When BaPbI₄ (100) (C2/m) is calculated with r²SCAN+rVV10, the electron affinity E_ea calculated with a semilocal XC functional is 3.65 eV and the depth of the valence band maximum below the vacuum level in semilocal DFT is 6.54 eV.
When KNdTe₄ (P4/nbm) is calculated with HSE06 (remark: 4f levels left out), the calculated minimum direct band gap is 1.57 eV and the calculated band gap with SOC is 0.74 eV.
We ran r2SCAN on Ru₄Rh₃ (P3̄m1) and found that its magnetization M is 0.00 μB/atom.
We ran r2SCAN on C15 GdNi₂ (100) and found that its work function φ is 3.18 eV.
When TbNbRu₂ (P4/mmm) is calculated with r2SCAN, the bulk modulus K is 168 GPa.
When the (110) surface of Ag2InBSe4 (I-4) is calculated with r²SCAN+rVV10, the γ_surf is 0.43 J/m^2.
We ran r2SCAN on PrMnSi (P4/nmm) and found that its bulk modulus K is 73 GPa.
When Mg3Ir3Si8 (F-43m) is calculated with r2SCAN, the shear modulus is 61 GPa and the Young's modulus is 161 GPa.
We ran RPBE on LaPdIn₄ (150) (Cmcm) and found that its work function φ is 3.67 eV.
When Ba₄LaS₅ (I4/m) is calculated with r²SCAN+rVV10, the average volume per atom is 30.7 A^3/atom.
We ran HSE06 on NiZr4O3(PO4)(P2O7)3 (P1) and found that its calculated band gap is 2.11 eV.
When the (010) surface of GeC6P2H18Cl4 (P21/c) is calculated with r²SCAN+rVV10, the γ_surf is 0.16 J/m^2.
When the (001) surface of CoTeO3 (Pnma) is calculated with r2SCAN, the E_ads of OH (r2SCAN) is 0.68 eV, the E_ads of OOH (r2SCAN) is 3.82 eV and the r2SCAN adsorption energy difference (OH minus OOH) is -3.149 eV.
When MgZr₂O₅ (Cmcm) is calculated with r²SCAN+U, scaled to measurement, the Mn²⁺ emission energy (r2SCAN+U) is 1.89 eV.
We ran r²SCAN+rVV10 on ZnIn₄P₄S (R3m) and found that its average volume per atom is 24.4 A^3/atom.
We ran r2SCAN on Ta4C3 (R3m) (remark: −1.31 eV on another face) and found that its hydrogen adsorption energy calculated with the r²SCAN functional is -1.093 eV.
We ran r²SCAN+rVV10 on AlTi2V2N3 (P63/mmc) and found that its formation energy is -1.48 eV/atom.
We ran r2SCAN on Sn₅W₈O₂₂ (P6₃/m) and found that its bulk modulus K is 73 GPa.
When SnGe (F-43m) is calculated with r²SCAN+rVV10, the average volume per atom is 28.4 A^3/atom.
We ran r2SCAN on Ca5Ni9P7 (P-6) and found that its formation energy is -0.84 eV/atom.
We ran r2SCAN on LiTi₄N₅ (I4/m) and found that its mass per unit volume is 4.83 g cm⁻³, its energy relative to the most stable decomposition products is -1 meV per atom, its cohesive energy is 6.22 eV/atom and its N(E_F) is 0.26 per eV per atom.
We ran r²SCAN+rVV10 on TlNi₃S₃ (R3̄) and found that its bulk modulus K is 58 GPa.
We ran r²SCAN+rVV10 on Ca3PdGe3 (Cmcm) and found that its bulk modulus K is 66 GPa.
We ran r2SCAN on W₂₃Rh₄₈Pt (Pm) (spin-restricted) and found that its mass per unit volume is 15.13 g cm⁻³, its cohesive energy is 6.51 eV/atom and its N(E_F) is 0.549 per eV per atom.